Computed values

formula; space group; system; functional; volume per atom [Å^3/atom]
Y2AlInCl8; P-1; -; r²SCAN+rVV10; 28
Mn2CrSn; F-43m; -; HSE06; 19
ZrMoTe4; Pmmn; -; r²SCAN+rVV10; 28
Cd3Zn2Se3STe; Cm; -; SevenNet-l3i5 (machine-learned potential); 28
Pt3Al; I4/mcm; -; PET-OMat-S (machine-learned potential); 15
CaSc2Ru; P4/mmm; -; optB88-vdW; 24
Ta2TiSi3C6; P3m1; -; optB86b-vdW; 12
Mg3V2O8; Cmce; +1.5% (100) biaxial strain; PBEsol; 11